the interface between Co(0001) and MgGa2O4(001) was studied in r2SCAN+rVV10 with HSE06 band edges, where its n-type SBH equals 1.62 eV.

Within r2SCAN+rVV10, C2/m HgCdO2(11-1) on P-4m2 AlGaAs2(100) [zincblende (110)] is found to have a work per unit area to separate the interface into two free surfaces of 1.41 J/m2, a shortest interatomic distance across the interface of 1.75 Å and an interfacial dipole energy of -0.64 eV.